Calculations on a free-standing (001) film of 6 cation layers cut from polar orthorhombic (Pca21) HfO2 (polar axis c, 1×2 cell, with 2 × (OH⁻ added on the positive face and H⁺ added on the negative face), doped with 2 In for Hf and 1 O vacancy per 52 Å² cell, dopants in the outermost cation layer at the polarization's negative face) with one-shot HSE06 on r²SCAN+rVV10 orbitals and geometries (remark: the same calculation in r2SCAN+rVV10 missed its lab check) yield a segregation energy from the film's middle (negative if favorable) of -0.309 eV per In.